{"formula": "In₂CTe", "sg": "R-3m", "case": "at a pressure of 1 GPa", "xc": "GGA-PBE", "volumetric change [%]": -1.376}